Computed values

Task: estimate the r2SCAN+U result for barium iron zirconium oxide (Ba2FeZrO6) (R-3m, rhombohedral).
Answer: magnetic moment 0.40 μB/atom

Task: estimate the r2SCAN result for MgNi2O4 (Imma).
Answer: magnetic moment 0.00 μB/atom